Simulation summary

When Mo8 O48 Os1 Sc15 [Fmm2] is calculated with r2SCANh, the calculated band-gap energy is 0.8 eV. When Ag4 Cd1 Ge2 S7 [Cc] is calculated with HSE06, the calculated band-gap energy is 1.9 eV.